A neutral S vacancy defect (next to 2 Al and 1 Ga) in a sheet of AlGaS₃ (20-atom supercell) was studied in HSE12s, where its computed largest energy gap near the Fermi level equals 2.497 eV and its computed E_LUMO − E_HOMO equals 2.497 eV.
Al₅As₆In [C2] was studied in DFT-HSE06, where its computed largest energy gap near the Fermi level equals 2.093 eV and its computed E_LUMO − E_HOMO equals 2.093 eV.
Within GW (G0W0@r2SCAN), neutral interstitial H in MnO₆V₂Zr [R3] (40-atom supercell) (remark: doubtful) is found to have a computed largest energy gap near the Fermi level of 0.836 eV and a computed E_LUMO − E_HOMO of 0.836 eV.
Cd substituting for Ga (next to 1 Ga and 3 Se) in InGa3Te2Se2 [R3m] (1 in 12) was studied in TASK, where its computed largest energy gap near the Fermi level equals 0.711 eV and its computed E_LUMO − E_HOMO equals 0.000 eV.